Simulation summary

vdW-DF3-opt2 gives Ni4Zn3Al [I4/mmm, No. 139] a calculated band-gap energy of 0.00 eV.

optB86b-vdW predicts that spinel Ni2GeO4 (-1% biaxial strain in the (001) plane) has a net magnetic moment μ of 0.57 μ_B/atom.